First-principles data

DFT-PBEsol predicts that Sr2ZnPBi [P21/m, no. 11] (remark: doubtful: the gap is so narrow that the bands may be inverted) has a mh* (harmonic average over directions) of 0.065 mₑ. DFT-PBEsol predicts that NaAsTi2O6 [C2/m, no. 12] has a mh* (harmonic average over directions) of 1.304 mₑ, a Hill-averaged shear modulus GH of 45.86 GPa, an E_Hill of 115.8 GPa, a Poisson's ratio from the Hill-averaged bulk and shear moduli of 0.262 and a longitudinal wave speed cL in a polycrystal of 6.271 km s⁻¹. rVV10 predicts that ordered YAl0.5In0.5Cl4 [P-1, no. 2] has a mh* (harmonic average over directions) of 1.521 mₑ, a Hill-averaged shear modulus GH of 8.28 GPa, an E_Hill of 21.92 GPa and a Poisson's ratio from the Hill-averaged bulk and shear moduli of 0.324. DFT-r2SCAN predicts that SnCoNa2O4 [P2/m, no. 10] (remark: doubtful) has a mh* (harmonic average over directions) of 9.223 mₑ. DFT-r2SCAN gives Sn2Pb2S3Se [Cm] (remark: doubtful) a mh* (harmonic average over directions) of 0.230 mₑ. HSE12 predicts that PbZn2O4 [Fd-3m, no. 227] (remark: doubtful) has a mh* (harmonic average over directions) of 1.863 mₑ. DFT-PBEsol predicts that CaSiO2S [P4mm, no. 99] (remark: doubtful) has a mh* (harmonic average over directions) of 1.279 mₑ. r²SCAN+D3(BJ) predicts that ordered InTe0.5Se0.5 [P-6m2, no. 187] has a mh* (harmonic average over directions) of 0.150 mₑ. DFT-r2SCAN predicts that HgAu2GeS2Se2 [C2, no. 5] (remark: doubtful) has a mh* (harmonic average over directions) of 0.893 mₑ. DFT-r2SCAN predicts that LiCsTe [Pnma, no. 62] (remark: doubtful) has a mh* (harmonic average over directions) of 1.347 mₑ. AM05 gives MgInAlSe4 [I-4] (remark: doubtful) a mh* (harmonic average over directions) of 1.437 mₑ. DFT-PBEsol predicts that In2Sc2YN5 [Cm, no. 8] has a mh* (harmonic average over directions) of 0.522 mₑ, a Hill-averaged shear modulus GH of 113.4 GPa, an E_Hill of 282.7 GPa, a Poisson's ratio from the Hill-averaged bulk and shear moduli of 0.246 and a longitudinal wave speed cL in a polycrystal of 7.241 km s⁻¹. r²SCAN+D3(BJ) predicts that ordered YOI0.5Br0.5 [C2/m, no. 12] has a mh* (harmonic average over directions) of 0.803 mₑ, a maximum zone-centre vibrational frequency of the computational cell of 516.7 cm⁻¹ and an excess enthalpy over a mechanical mixture of R-3m YOBr and R-3m YOI of -3.272 meV per atom. DFT-r2SCAN predicts that ordered BeCd0.5Zn0.5Te2 [P3m1, no. 156] has a mh* (harmonic average over directions) of 0.376 mₑ. BLYP gives AuBa2O2Br [R-3m, no. 166] (remark: doubtful) a mh* (harmonic average over directions) of 5.103 mₑ. DFT-r2SCAN gives AuCaSrP [F-43m, no. 216] a mh* (harmonic average over directions) of 0.160 mₑ. HLE16 predicts that Sc2YLi3S3Te3 [P31m, no. 157] has a mh* (harmonic average over directions) of 0.473 mₑ. EV93 gives Nb2SrCa2BaO9 [P-3m1, no. 164] (remark: doubtful) a mh* (harmonic average over directions) of 2.108 mₑ. DFT-r2SCAN predicts that Ag2MgSiS4 [I-42m, no. 121] has a mh* (harmonic average over directions) of 1.154 mₑ. DFT (LDA) gives Ga2Al4P3As3 [P3m1] a mh* (harmonic average over directions) of 0.306 mₑ. DFT-PBEsol predicts that CdRb3H5 [I4/mcm, no. 140] has a mh* (harmonic average over directions) of 1.041 mₑ, a Hill-averaged shear modulus GH of 10.49 GPa, an E_Hill of 25.57 GPa, a C11 of 24.11 GPa and a C12 of 7.95 GPa. DFT-PBEsol predicts that Mg4N2Se [Cmcm, no. 63] has a mh* (harmonic average over directions) of 0.522 mₑ, a Hill-averaged shear modulus GH of 53.04 GPa, an E_Hill of 133.7 GPa, a Poisson's ratio from the Hill-averaged bulk and shear moduli of 0.260 and a longitudinal wave speed cL in a polycrystal of 6.865 km s⁻¹. DFT (LDA) predicts that Sn3S4Se2 [P3m1, no. 156] has a mh* (harmonic average over directions) of 1.190 mₑ. DFT-HSE06 gives Cu2MgSiS3Te [Cm] (remark: doubtful) a mh* (harmonic average over directions) of 0.760 mₑ. mTASK gives ZnPb3S3Se [P3m1, no. 156] a mh* (harmonic average over directions) of 0.803 mₑ. DFT-PBEsol predicts that NbGaMg4O8 [F-43m, no. 216] has a mh* (harmonic average over directions) of 0.994 mₑ, a Hill-averaged shear modulus GH of 77.10 GPa, an E_Hill of 198.2 GPa, a C11 of 231.7 GPa and a C12 of 114.5 GPa. DFT-r2SCAN gives GaInTe5 [I-4, no. 82] a mh* (harmonic average over directions) of 0.506 mₑ, a Hill-averaged shear modulus GH of 15.47 GPa, an E_Hill of 35.86 GPa, a maximum zone-centre vibrational frequency of the computational cell of 210.5 cm⁻¹, an excess enthalpy over a mechanical mixture of I4/m Ga2Te5 and I4/m In2Te5 of 5.023 meV per atom and a Poisson's ratio from the Hill-averaged bulk and shear moduli of 0.159. rev-vdW-DF2 gives K2ThPbSeS3 [Pm] a mh* (harmonic average over directions) of 0.657 mₑ. DFT-PBEsol predicts that ScNbO4 [C2/m] (remark: doubtful) has a mh* (harmonic average over directions) of 5.799 mₑ. r²SCAN+D3(BJ) predicts that ZnGaAlS2O2 [C2] has a mh* (harmonic average over directions) of 0.687 mₑ, a maximum zone-centre vibrational frequency of the computational cell of 712.0 cm⁻¹ and an excess enthalpy over a mechanical mixture of I-4 ZnGaAlS4 and I-4 ZnGaAlO4 of 74.32 meV per atom. MS1 predicts that NbAlSr2O6 [I4/m, no. 87] (remark: doubtful) has a mh* (harmonic average over directions) of 1.166 mₑ. mBJ predicts that B4P2AsSb [Amm2, no. 38] has a mh* (harmonic average over directions) of 0.285 mₑ.